Calculated properties

Formula; Symmetry; Case; Theory; Remark; γ_surf [J m⁻²]
La3Pt8Ga3(310) slab; Pnnm, #58; -; r2SCAN+rVV10; -; 1.53
Ti2AgBe2(201) slab; P4/mbm, #127; -; r²SCAN; -; 2.28
Cs10As2S8BrCl3(001) slab; Cm, #8; -; r²SCAN; perhaps lowered by a distortion; 0.14
Sb2SiTe4(10-14) slab; R3m, #160; -; r2SCAN+rVV10; may be polar; 0.39
ZrMoMn(121) slab; Imma, #74; -; r²SCAN; -; 2.24
KSbTe2; R-3m; (01-12) surface; r2SCAN+rVV10; -; 0.35
Mo2AlGe3(20-21) slab; P3_212, #153; -; r²SCAN; -; 1.82
Ta18PdGe11(110) slab; C2, #5; -; r²SCAN; -; 1.83
ZrSnO3(031) slab; Amm2, #38; -; r2SCAN+rVV10; -; 1.09
La5RuTe4(31-2) slab; C2/m, #12; -; r²SCAN; -; 0.45
K2Dy4Cu4Se9; C2/m; (20-1) surface; r²SCAN; -; 0.41
Sb2TeS2(01-18) slab; R3m, #160; -; r2SCAN+rVV10; -; 0.29